First-principles data

FeSn(0001) on top of CdTe(111)B was studied in r²SCAN+rVV10, where its smallest cross-interface atomic separation equals 2.55 Å and its interface dipole equals -0.34 eV.

the Re(0001)/MgF2(100) (rutile structure) interface was studied in r²SCAN+rVV10 with HSE06 band edges, where its φ_Bn equals 2.88 eV.

Within r²SCAN+rVV10 with HSE06 band edges, a Lu2WO6(001)/Cu2SnS3(010) heterostructure is found to have a valence band lineup (Lu2WO6 measured from Cu2SnS3) of -2.99 eV and a conduction band lineup (Lu2WO6 measured from Cu2SnS3) of 1.15 eV.

Within r2SCAN meta-GGA, Lu3Si5 on top of Si(111), with Ag segregated at the interface is found to have an interface energy of 0.59 J/m².

Co2B(110) on top of MnPd(110) was studied in r²SCAN+rVV10, where its interface separation energy equals 3.63 J/m², its smallest cross-interface atomic separation equals 2.48 Å and its contact potential difference Φ(Co2B) − Φ(MnPd) equals 0.81 eV.

Within r²SCAN+rVV10, Imma BaAg2(011) on Pbam Ca2SnO4(010) (remark: this method failed a lab check: work of separation) is found to have an interface separation energy of 1.88 J/m².

crystalline NbZrN2/amorphous ZrO2, with 4.5 O/nm² at the interface was studied in r²SCAN with HSE06 band edges (remark: a learned potential made the glass; doubtful), where its φ_Bp equals 3.514 eV.

Within r²SCAN+rVV10, Mg3NF3(100) on top of CsHgF3(100) is found to have an interface separation energy of 1.37 J/m², a smallest cross-interface atomic separation of 1.95 Å and an interface dipole of 0.29 eV.

MoP2(111) on top of Zn(0001) was studied in r²SCAN+rVV10, where its interface separation energy equals 1.55 J/m², its smallest cross-interface atomic separation equals 2.39 Å and its contact potential difference Φ(MoP2) − Φ(Zn) equals 0.58 eV.

Within r²SCAN+rVV10 with dielectric-dependent hybrid r²SCAN band edges, an AlSb(110)/InP(110) heterostructure is found to have a valence band lineup (AlSb measured from InP) of 0.75 eV.

Within a dielectric-dependent hybrid+SOC, the interface of β-AlxIn1−xGaO3 (x = 0.5) with β-(AlxIn1−x)2O3 (x = 0.75) on β-Al1.25In0.5Ga0.25O3(001) (remark: this method failed a lab check: barrier for holes) is found to have a valence band lineup (β-Al0.5In0.5GaO3 measured from β-Al1.5In0.5O3) of 0.490 eV.

the Ni(001)/CoSi(001) (FeSi structure) interface was studied in r²SCAN+rVV10, where its interfacial separation equals 1.66 Å.

a MgSiAs2(110)/AgAlSe2(110) heterostructure, fit 2 was studied in r²SCAN+rVV10 with HSE06 band edges (remark: this method missed its lab check), where its valence band lineup (MgSiAs2 measured from AgAlSe2) equals 0.65 eV and its conduction band lineup (MgSiAs2 measured from AgAlSe2) equals 0.09 eV.

Mg3NF3(100) on top of NiO(100) was studied in r²SCAN+rVV10, where its interface separation energy equals 2.37 J/m², its smallest cross-interface atomic separation equals 2.12 Å and its interface dipole equals 0.02 eV.

the interface of MgxZn1−xO (x = 0.375) with ZnO on ZnO(10−10) was studied in HSE06+SOC (remark: this method failed a lab check: barrier for holes), where its valence band lineup (Mg0.375Zn0.625O measured from ZnO) equals -0.368 eV.

Within dielectric-dependent PBE0, the amorphous Ga0.7La0.3O1.5/GaN heterojunction (remark: a learned potential made the glass) is found to have a calculated energy gap of the insulator of 5.066 eV.